Task: estimate the CCSD(T)//ωB97X-D3(BJ) result for the electron-induced fragmentation of gas-phase PdH into H⁺, a neutral palladium atom and 2 outgoing electrons (remark: not checked against measurements).
Answer: thermodynamic energy threshold E_thr at 0 K 15.94 eV

Task: estimate the HSE06 ΔSCF on r²SCAN geometries result for an O atom (neighbours Ga at 1.80 Å (which has 4 O), Ga at 1.90 Å (5 O), Zn at 1.93 Å (4 O); 3.62 Å from the defect) at an O vacancy holding one H (charge -1; as H on metal; the missing O was bonded to 2 In, 1 Ga and 1 Zn; nearest metals In at 2.1 Å, Ga at 2.1 Å, Zn at 2.2 Å, In at 2.3 Å and Zn at 3.3 Å) in a-InGaZnO4 (remark: not checked against measurements; a learned potential made the glass; it may ionize in a larger cell; metals trap two of the electrons, and in HSE06 such forms are almost never as stable as charge +1; without the cell's charged background, about 0.2 eV higher per unit of positive charge).
Answer: O 1s core-level binding energy shift relative to the O average in the defect-free film -0.04 eV

Task: estimate the PBEsol on r²SCAN geometries result for Mo on Ru's site in amorphous Ru70Ta30 (mean over sites) (remark: not checked against measurements; a learned potential made the glass; sites were chosen for an easy hop of the host's atom).
Answer: jump barrier into an adjacent ruthenium vacancy 0.30 eV

Task: estimate the r2SCAN result for Si (Fd-3m) with Te on 1.56% of the Si sites (7.7×10²⁰ cm⁻³) (periodic array of neutral dopants, at the undoped r2SCAN lattice, no spin-orbit coupling) (remark: not checked against measurements).
Answer: change in energy on doping of the lowest level arising from the conduction band edge splitting -0.172 eV, spectral weight of the lowest CBM-derived level 83 %, doping-induced shift of the second-lowest level of the split conduction band edge 0.340 eV and Bloch spectral weight of the next-to-lowest level of the split CB edge 9 %

Q: What does PBEsol on r²SCAN geometries give for interstitial N (1.0 Å outside the electrode's outer plane; nearest its centre are N at 0.0 Å, N at 1.3 Å and Al at 1.9 Å) in a stack of TiN(001)/a-Al2O3/TiN(001) stack with 5.2 extra O atoms per nm² (remark: atoms' shifts narrowly missed their lab check; one small model of the interface; the stack has a lower, rebuilt form; includes a wider rearrangement of the stack; atoms move off their sites)?
A: The defect-induced initial-state ΔEB(N 1s) for one atom at a distance of 1.3 Å from the defect center is 1.17 eV, the defect-induced initial-state ΔEB(Al 2p) for one atom at a distance of 1.9 Å from the defect center is -0.45 eV, the defect-induced initial-state Ti 2p binding-energy shift for one atom 2.0 Å from the defect center (lower-valued of 2 site types at that distance) is -0.20 eV, the defect-induced chemical shift of the titanium 2p binding energy (initial state, one atom, higher-valued of 2 environments at 2.0 Å from the defect centre) is -0.06 eV, the defect-induced initial-state ΔEB(O 1s) for one atom at a distance of 2.5 Å from the defect center is -0.48 eV and the defect-induced initial-state ΔEB(O 1s) for one atom at a distance of 2.6 Å from the defect center is -0.42 eV.

Q: What does r²SCAN-D4/SMD//B3LYP-D4 give for aqueous-phase F⁻-induced B–O cleavage of the borosilicate glass model B(OH)F–OSi(OH)3 (3 additional explicit H₂O, etchant at 1 mol L⁻¹, associative reaction path) (remark: this method missed its lab check; rough, as its top isn't a saddle)?
A: The ΔG‡(25 °C, largest rise from reactants or any earlier minimum) is 90.1 kJ/mol and the common logarithm of the transition-state theory (TST) rate per bond per second in 1 molar etchant at 25 °C is -3.0.

Q: What does one-shot HSE06 on r²SCAN+rVV10 orbitals and geometries give for an isolated ZnO(11-20) slab of 10 cation planes built from the P6_3mc wurtzite phase (29 Å² surface cell, 1 HCl added to each of the top and bottom faces) (remark: not checked against measurements; sensitive to the arrangement of H; the k-mesh can miss a band edge)?
A: The ionization energy averaged over both surfaces is 8.13 eV, the E_vac − E_CBM averaged over both faces is 5.36 eV and the computed electronic band gap (counting any surface states) is 2.77 eV.

Task: estimate the r2SCAN result for diamond-structure Ge (Fd-3m) in which N replaces 0.781% of the atoms (N_N = 3.4×10²⁰ cm⁻³) (periodic arrangement of neutral dopant atoms, undoped bulk r2SCAN cell dimensions, without spin-orbit coupling, E_CBM evaluated at L) (remark: not checked against measurements).
Answer: Γ-valley energy relative to the conduction band minimum in the undoped host -0.061 eV, doping-induced change in the conduction valley offset EΓ − Ec 0.110 eV, Δ-valley energy at 0.81 Γ–X relative to the CBM (undoped) 0.345 eV and doping-induced change in the Δ-valley energy (k = 0.81 ΓX) relative to the conduction band edge 0.020 eV

Q: What does scalar-relativistic Hartree-Fock give for an isolated system of one neutral rubidium atom and one neutral xenon atom (collision treated classically, repulsive wall only, lowest state found, as a function of relative translational energy) (remark: not checked against measurements)?
A: The diffusion cross-section Q⁽¹⁾ at E = 100 eV is 6.38 Å², the diffusion cross-section Q⁽¹⁾ at E = 300 eV is 3.66 Å², the diffusion cross-section Q⁽¹⁾ at E = 1000 eV is 1.91 Å² and the diffusion cross-section Q⁽¹⁾ at E = 3000 eV is 0.995 Å².

Task: estimate the B2GP-PLYP-D3(BJ)//ωB97X-D3(BJ) result for the gas-phase ion-pair formation e⁻ + SnEtCl3 → SnCl3⁻ + C2H5⁺ + e⁻ (remark: not checked against measurements).
Answer: thermodynamic energy threshold E_thr at 0 K 6.72 eV

Q: What does r²SCAN+rVV10 give for Si-doped tetragonal HfO2 (P42/nmc) with 6.25% of the cation sites substituted (in-plane cell vectors of the polar phase's (111) plane scaled by +2% biaxial strain, own orientation of lowest energy, one special quasi-random Hf30Si2O64 cell) (remark: the tetragonal cell is distorted, and is tetragonal only on average)?
A: The volume per cation is 33.32 Å3 and the (σxx + σyy)/2 with z along the plane normal, tensile positive is 1.7 GPa.

Task: estimate the a collision-limit estimate on CCSD(T)//PBE0-D3(BJ) result for the gas-phase reaction Ti(NMe2)3(SMe) → Ti(NMe2)3 + SMe (remark: not checked against measurements).
Answer: log10 of the upper limit to the high-pressure-limit rate constant (s⁻¹) at 200 °C -19.3, log10 of the upper limit to the high-pressure-limit rate constant (s⁻¹) at 300 °C -12.7 and log10 of the upper limit to the high-pressure-limit rate constant (s⁻¹) at 400 °C -8.1

Q: What does RPBE ΔSCF on r²SCAN+rVV10 geometries give for a surface Ru atom (bonded to 6 Al and 4 Ru, and to C and Ru of the adsorbate; 0.1 Å above the adsorbate-free surface's top heavy atom) beside reacted RuCp2 (split into C10H9Ru (on Al and Ru) and H (on Ru)) on bare RuAl(110) (coverage 1.00 per nm²) (remark: its lab check passed, but had no case like this; other products may be lower)?
A: The ΔEB(Ru 3d5/2) relative to the substrate line is 0.13 eV.

Q: What does r²SCAN+rVV10//rev-vdW-DF2 give for the reaction 0.04255 W(s) + WO2Cl2(g) → 0.03191 W17O47(s) + 1/2 WOCl4(g) (remark: this method missed its lab check, putting depositions too far uphill)?
A: The reaction energy without zero-point or thermal corrections is -1.06 eV, the reaction Gibbs energy at 200 °C with all gaseous species at partial pressures of 1 bar is -0.49 eV, the reaction Gibbs energy at 300 °C with all gaseous species at partial pressures of 1 bar is -0.38 eV and the reaction Gibbs energy at 400 °C with all gaseous species at partial pressures of 1 bar is -0.27 eV.

Task: estimate the r²SCAN with HSE06 band edges result for substitutional As on the In site in bixbyite indium oxide (#206) (8a site, 6-fold coordinated by O, average neighbour distance 2.18 Å, with elemental reservoirs) (remark: a lower state may be missing; not checked against measurements).
Answer: defect formation energy with EF halfway between the VBM and CBM 0.18 eV and energetically most favorable charge state, Fermi level halfway between VBM and CBM 2 e

Q: What does r2SCAN give for substitutional Li on the Ti site in TiN (titanium nitride) (#225) (rich limits from the elemental reference phases or the onset of spontaneous vacancy formation, neglecting secondary compound phases) (remark: not checked against measurements)?
A: The dissolution energy of Li from bulk Li (Ti-rich) is 0.33 eV and the dissolution energy of Li from bulk Li (N-rich) is -1.89 eV.